| Formula | Space group | System | Method | Remark | Calculated E<sub>gap</sub> [eV] | lab value |
|---|---|---|---|---|---|---|
| GeSi<sub>3</sub>C<sub>4</sub> | P3m1 | -1.5% biaxial strain in the (0001) plane | GW (G0W0@PBEsol) | - | 2.66 | - |
| SiGeF8 | C2/m | - | PBE0 | - | 7.34 | - |
| TiSiC<sub>2</sub> | P6<sub>3</sub>mc | at 8 GPa | HSEsol | - | 1.56 | - |
| In<sub>5</sub>N<sub>2</sub>Sb<sub>3</sub> | R3m | - | GGA-PBE | - | 0.00 | - |
| In<sub>6</sub>SbAs<sub>5</sub> | P3m1 | -3% uniaxial strain along [0001], other dimensions held | r2SCANh | doubtful: the run may have ended in a false, metastable or unconverged electronic or spin state | 0.17 | - |
| AlB<sub>3</sub>N<sub>2</sub>As<sub>2</sub> | Pmm2 | - | HSE06@PBE | doubtful: the step to a band edge, which was taken from another method's bands, may not hold here | 1.06 | - |
| matlockite-type bismuthyl iodide | - | +1.6% biaxial strain in the (001) plane, other dimensions held | HSE06@PBE | - | 2.19 | unstrained BiOI (tetragonal, P4/nmm): band gap 1.7 eV |
| BaMg<sub>2</sub>Bi<sub>2</sub> intermetallic | P-3m1 | - | DFT-LDA | - | 0.67 | - |